DFT results

* (10-10) Hf2AlN MAX phase surface: DFT (r2SCAN) surface energy 1.74 J m⁻²